We ran SevenNet-l3i5 (machine-learned potential) on GaBAs₂ (Pmc2₁, #26) and found that its volume per atom is 17.8 Å³/atom. We ran HSE06 hybrid DFT on SrPbCr₂O₈ (strontium lead chromium oxide) (I-4m2, #119) and found that its volume per atom is 15.7 Å³/atom. We ran DFT (PBEsol) on X2-scandium monosilicate (+1.5% (001) biaxial strain) and found that its volume per atom is 11.7 Å³/atom. When the Fe-Ga compound FeGa₄ (P4/mmm, #123) is calculated with HSE06 hybrid DFT (remark: doubtful), the volume per atom is 17.8 Å³/atom.